First-principles data

the barium silver aluminum fluoride BaAgAlF6 (P312) was studied in PET-MAD-S 1.6 (machine-learned potential), where its frequency of the lowest Γ-point optical mode (negative values denote imaginary frequencies) equals -41.20 cm-1. SrCoCuZn intermetallic (R3m) was studied in HSE06, where its frequency of the lowest Γ-point optical mode (negative values denote imaginary frequencies) equals 69.06 cm-1. Within PBEsol, BaAlGeH (P3m1) is found to have a frequency of the lowest Γ-point optical mode (negative values denote imaginary frequencies) of 106.6 cm-1. the silver strontium oxide Ag2SrO2 (P-3m1) was studied in MACE-MPA-0 (machine-learned potential), where its frequency of the lowest Γ-point optical mode (negative values denote imaginary frequencies) equals 73.76 cm-1. Within LDA, CClN (Pmmn) (at a pressure of 4.5 GPa) is found to have a frequency of the lowest Γ-point optical mode (negative values denote imaginary frequencies) of 114.9 cm-1. NiO (Fm-3m) (-0.8% biaxial strain in the (001) plane) was studied in SevenNet-0 (machine-learned potential) (remark: not the ground state), where its frequency of the lowest Γ-point optical mode (negative values denote imaginary frequencies) equals 234.9 cm-1. Co5Al4Sn (P4/mmm) was studied in r²SCAN, where its frequency of the lowest Γ-point optical mode (negative values denote imaginary frequencies) equals 77.72 cm-1. Within PET-OMat-S (machine-learned potential), Cs2RuCl5Br (I4mm) is found to have a frequency of the lowest Γ-point optical mode (negative values denote imaginary frequencies) of 39.36 cm-1. Ru2Pt3Ag3 intermetallic (Pmm2) was studied in SevenNet-l3i5 (machine-learned potential), where its frequency of the lowest Γ-point optical mode (negative values denote imaginary frequencies) equals 55.51 cm-1. Within r²SCAN+rVV10, SnSiC2 (R3m) (on the lattice of GeSiC2) is found to have a frequency of the lowest Γ-point optical mode (negative values denote imaginary frequencies) of -58.51 cm-1. ZrTa3O6 (R-3) was studied in MACE-MPA-0 (machine-learned potential), where its frequency of the lowest Γ-point optical mode (negative values denote imaginary frequencies) equals 55.09 cm-1. the cadmium mercury zinc sulfide CdHg2Zn2S5 (C2221) was studied in PET-OMAD-S (machine-learned potential), where its frequency of the lowest Γ-point optical mode (negative values denote imaginary frequencies) equals 20.24 cm-1. Within PET-OMat-S (machine-learned potential), Ta2NbN3 (P-6) is found to have a frequency of the lowest Γ-point optical mode (negative values denote imaginary frequencies) of 154.1 cm-1. C6H16ClN (P31c) (at a pressure of 1.5 GPa) was studied in CHGNet 0.3.0+D3(BJ) (machine-learned potential), where its frequency of the lowest Γ-point optical mode (negative values denote imaginary frequencies) equals 27.43 cm-1. Within MACE-MPA-0 (machine-learned potential), AgCu7 intermetallic (Fm-3m) is found to have a frequency of the lowest Γ-point optical mode (negative values denote imaginary frequencies) of 83.38 cm-1. WNi3 intermetallic (Pm-3n) was studied in PET-OMat-S (machine-learned potential), where its frequency of the lowest Γ-point optical mode (negative values denote imaginary frequencies) equals 99.77 cm-1. Within r²SCAN, Sc6Cu2ZnAg3 intermetallic (I4mm) is found to have a frequency of the lowest Γ-point optical mode (negative values denote imaginary frequencies) of 27.07 cm-1. TiRhPtCu intermetallic (Pmmm) was studied in SG4, where its frequency of the lowest Γ-point optical mode (negative values denote imaginary frequencies) equals 131.7 cm-1. the tungsten vanadium nitride W3VN4 (Fmm2) was studied in SevenNet-l3i5 (machine-learned potential), where its frequency of the lowest Γ-point optical mode (negative values denote imaginary frequencies) equals 31.30 cm-1. the cesium sodium tantalum selenide CsNa2TaSe4 (I-42m) was studied in r²SCAN, where its frequency of the lowest Γ-point optical mode (negative values denote imaginary frequencies) equals 38.59 cm-1. Within MACE-MPA-0 (machine-learned potential), TiSTe (I212121) is found to have a frequency of the lowest Γ-point optical mode (negative values denote imaginary frequencies) of 31.33 cm-1. the manganese palladium silicide MnPd5Si (P4/mmm) was studied in MACE-MPA-0 (machine-learned potential), where its frequency of the lowest Γ-point optical mode (negative values denote imaginary frequencies) equals 84.90 cm-1. Within MACE-MPA-0 (machine-learned potential), CaMgSn2Al intermetallic (I-4m2) is found to have a frequency of the lowest Γ-point optical mode (negative values denote imaginary frequencies) of 39.63 cm-1. Within PET-MAD-S 1.6 (machine-learned potential), Ag2ZnAl2S5 (Cm) is found to have a frequency of the lowest Γ-point optical mode (negative values denote imaginary frequencies) of 36.68 cm-1. ZnGaSnBi3 intermetallic (Imm2) was studied in PET-OMAD-S (machine-learned potential), where its frequency of the lowest Γ-point optical mode (negative values denote imaginary frequencies) equals 22.62 cm-1. CoNi6Cu5 intermetallic (Immm) was studied in PET-OMat-S (machine-learned potential), where its frequency of the lowest Γ-point optical mode (negative values denote imaginary frequencies) equals 126.4 cm-1. NiCo2Cu2Al intermetallic (Imm2) was studied in PET-OMat-S (machine-learned potential), where its frequency of the lowest Γ-point optical mode (negative values denote imaginary frequencies) equals -104.9 cm-1. the palladium cobalt boride PdCo2B (Cmcm) was studied in PET-OMat-S (machine-learned potential), where its frequency of the lowest Γ-point optical mode (negative values denote imaginary frequencies) equals 115.9 cm-1. ordered Hf0.5Zr0.5 (P-6m2) was studied in SevenNet-l3i5 (machine-learned potential), where its frequency of the lowest Γ-point optical mode (negative values denote imaginary frequencies) equals 64.38 cm-1. Within MACE-MPA-0 (machine-learned potential), the cerium silver gold silicide Ce2AgAuSi2 (P3m1) is found to have a frequency of the lowest Γ-point optical mode (negative values denote imaginary frequencies) of 24.61 cm-1. Hf2CoCu3Al2 intermetallic (P3m1) was studied in HSE06, where its frequency of the lowest Γ-point optical mode (negative values denote imaginary frequencies) equals 99.45 cm-1. MoGa2SbO8 (Cmmm) was studied in PET-OMat-S (machine-learned potential) (remark: not the ground state), where its frequency of the lowest Γ-point optical mode (negative values denote imaginary frequencies) equals 108.6 cm-1.